DFT results

rhombohedral Hg1 K1 Ni3 S2 (R-3m); r²SCAN; heat of formation: -0.5 eV atom⁻¹
orthorhombic O5 Po2 Rb2 (Pba2); PBE0; heat of formation: -1.2 eV atom⁻¹
HgSiF6 (R-3); r²SCAN; heat of formation: -2.7 eV atom⁻¹
D022 HfAl₃; r²SCAN; heat of formation: -0.4 eV atom⁻¹
CsLi(N3)2 (I-42d); r²SCAN; heat of formation: -0.2 eV atom⁻¹
BaAu (Fm-3m); r²SCAN; heat of formation: -0.8 eV atom⁻¹
tetragonal Cu4 K1 Se3 (P4/mmm); r²SCAN+rVV10; heat of formation: -0.4 eV atom⁻¹
Mg2RuRh (Fm-3m); GGA-PBEsol; heat of formation: 0.0 eV atom⁻¹
Hf2ClF7 (Pm); rev-vdW-DF2; heat of formation: -3.6 eV atom⁻¹
CsCl-type InTe; r²SCAN; heat of formation: -0.1 eV atom⁻¹; vs lab value: InTe (I4/mcm): formation enthalpy -17.2 kcal/mol (298 K)
tetragonal Cu1 Rb1 Se1 (P4/nmm); r²SCAN+rVV10; heat of formation: -0.7 eV atom⁻¹
orthorhombic Na1 Pd1 Sb1 (Cmcm); r²SCAN; heat of formation: -0.6 eV atom⁻¹